{"formula": "the reaction Mo(acac)2* + O* → Mo(acac)* + CH3C(O)2CHC(CH3)O* on Mo(321)", "case": "acac: acetylacetonate", "xc": "harmonic transition-state theory on r2SCAN+rVV10//rev-vdW-DF2", "remark": "the same calculation in rev-vdW-DF2 missed its lab check on barriers; a much lower path may exist; only an estimate, as no saddle converged", "log10 of the forward reaction rate per site in s⁻¹ at unit coverages and 200 °C": -12.6, "log10 of the forward reaction rate per site in s⁻¹ at unit coverages and 300 °C": -7.9, "log10 of the forward reaction rate per site in s⁻¹ at unit coverages and 400 °C": -4.6, "log10(k_rev/s⁻¹) at 300 °C, per site at unit coverages": -3.7}